DFT results

According to LDA, LiLaMo3O8 [P3m1] (element: Li) has a field gradient Vzz at Li of -0.243 10²¹ V/m², an asymmetry η of the gradient at Li of 0.00, a quadrupole coupling of ⁷Li of 0.235 MHz and a quadrupole resonance frequency of ⁷Li of 0.118 MHz.